Calculated properties

Formula	Space group	Case	Functional	Remark	E(0/-1) - E_VBM [eV]	E_CBM - E(0/-1) [eV]
LiTlNd₂Mo₄O₁₆	C2/c	Nb_{Mo} center, Wyck. 8f, x/a = 0.02, y/b = 0.06, z/c = 0.09	HSE	further charges may be stable; 4f levels left out	0.75	3.07